First-principles data

ScInS2 [P6_3/mmc], Sb dopant on a S site, 1 in every 16 substituted by DFT (r2SCAN) (remark: doubtful: the cells may differ in a second way, such as a distortion that only some of them made, so their differences needn't come from the stated change) => substitution energy 2.80 eV
PtTe [R-3m], Al dopant on a Pt site, 1 in every 14 substituted by r2SCAN+D3(BJ) => substitution energy 0.40 eV
PdZn8 [I4/mmm], Ag dopant on a Zn site (next to 2 Pd and 10 Zn), 1 in every 24 substituted by WC (remark: doubtful: it includes the strain energy of another functional's geometry) => substitution energy -0.14 eV
SbAsS3 [Pnma], Pb dopant on a Sb site, 1 in every 8 substituted by HSE06+D3(BJ) (remark: doubtful: it includes the strain energy of another functional's geometry) => substitution energy 0.09 eV
Ti3Ru2Cu [P4/mmm], Au dopant on a Cu site, 1 in every 4 substituted by optB88-vdW (remark: doubtful: it includes the strain energy of another functional's geometry) => substitution energy -0.53 eV
VCr3 [P4/mmm], Nb substituting for V, 1 in 8 by hybrid DFT (HSE06) => substitution energy 0.95 eV
palladium silicide (Pd2Si) [P4/nmm], Al dopant on a Si site, 1 in every 8 substituted by DFT (r2SCAN) => substitution energy -0.51 eV
SnGe2Si9 [Cm], Bi dopant on a Sn site, 1 in every 4 substituted by DFT (r2SCAN) (remark: doubtful) => substitution energy 1.17 eV
MgCdZn2S4 [I-42m], O substituting for S, 1 in 20 by r2SCAN+D3(BJ) => substitution energy -0.86 eV
ZrZn3 [Pm-3m], W substituting for Zr, 1 in 8 by DFT (r2SCAN) => substitution energy 1.45 eV
ordered Sr0.5Ca0.5MoO4 [I-4m2], Ta dopant on a Mo site (site 1 of 2), 1 in every 8 substituted by DFT (r2SCAN) => substitution energy 0.49 eV
InGa2Al3Sb6 [Pm], Pb dopant on a Ga site (site 1 of 2), 1 in every 8 substituted by hybrid DFT (HSE06) (remark: doubtful: it includes the strain energy of another functional's geometry) => substitution energy 1.52 eV
CdPSe2S, Br dopant on a Se site in a sheet, 1 in every 12 substituted by DFT (r2SCAN) (remark: doubtful) => substitution energy 0.41 eV
ordered Ga0.25Al0.75P0.25As0.75 [Amm2], Sn dopant on an As site (next to 4 Al), 1 in every 18 substituted by AM05 (remark: doubtful: it includes the strain energy of another functional's geometry) => substitution energy 2.57 eV
V4N3 [I4/mmm], Ti dopant on a vanadium site (5-fold site), 1 in every 20 substituted by DFT (LDA) (remark: doubtful: it includes the strain energy of another functional's geometry) => substitution energy -1.26 eV
tetragonal lead titanate, Cd dopant on a Ti site, 1 in every 8 substituted by AM05 (remark: doubtful: it includes the strain energy of another functional's geometry) => substitution energy 8.57 eV
ScCd3InO6 [R3m], Na substituting for Cd (site 2 of 3), 1 in 12 by DFT (PBEsol) => substitution energy 0.71 eV
Pb4SnS5 [C2/m], As dopant on a S site (next to 5 Pb and 1 Sn), 1 in every 15 substituted by MS-PBEl (remark: doubtful: it includes the strain energy of another functional's geometry) => substitution energy 1.00 eV
NaCaVO4 [Cmcm], Zr dopant on a vanadium site, 1 in every 4 substituted by DFT (LDA) (remark: doubtful: it includes the strain energy of another functional's geometry) => substitution energy 1.82 eV
Sb4Te3 [R-3m], S dopant on a Te site (3-fold site), 1 in every 12 substituted by MS-PBEl => substitution energy 0.22 eV
Bi2OS2 [Cmc21], Pb substituting for Bi (3-fold site), 1 in 12 by hybrid DFT (HSE06) (remark: doubtful: it includes the strain energy of another functional's geometry) => substitution energy 1.01 eV
Fe6CoPt [Pmmm], Au dopant on a Pt site, 1 in every 4 substituted by DFT (r2SCAN) => substitution energy 1.39 eV
MgLaCoAl2 [P4/mmm], Pt dopant on a Co site, 1 in every 8 substituted by hybrid DFT (HSE06) => substitution energy -1.82 eV
Ti2NbAl9 [I4/mmm], Sc dopant on a Ti site, 1 in every 8 substituted by MACE-MPA-0 (machine-learned potential) => substitution energy 0.28 eV
Pd2In [Pnma], Ni substituting for Pd (site 1 of 2), 1 in 16 by SevenNet-0 (machine-learned potential) => substitution energy 0.75 eV
Sr2Au3CuGa4 [C222], Hg dopant on a Ga site (site 1 of 3), 1 in every 12 substituted by hybrid DFT (HSE06) (remark: doubtful: it includes the strain energy of another functional's geometry) => substitution energy 0.35 eV
L12 AuCu3 [Pm-3m], Pd substituting for Au, 1 in 8 by DFT (PBEsol) (remark: doubtful) => substitution energy -0.38 eV
ordered Zr0.5Ti0.5PdCuIn [P-4m2], Sc dopant on a Zr site, 1 in every 4 substituted by MACE-MPA-0 (machine-learned potential) => substitution energy -0.40 eV
CaNbRh [P4/nmm], Zr dopant on a Ca site, 1 in every 8 substituted by DFT (r2SCAN) => substitution energy 0.56 eV
4H-niobium diselenide, Zr dopant on a Nb site (site 3 of 3), 1 in every 12 substituted by PET-OMat-S (machine-learned potential) (remark: doubtful: it includes the strain energy of another functional's geometry) => substitution energy -0.81 eV
Ca2YCu2 [P4/mbm], Co dopant on a Cu site, 1 in every 12 substituted by hybrid DFT (HSE06) (remark: doubtful) => substitution energy 1.56 eV
Co4Al13 [Pnnm], Ga dopant on an Al site (site 8 of 15), 1 in every 78 substituted by r2SCAN+rVV10 => substitution energy 0.32 eV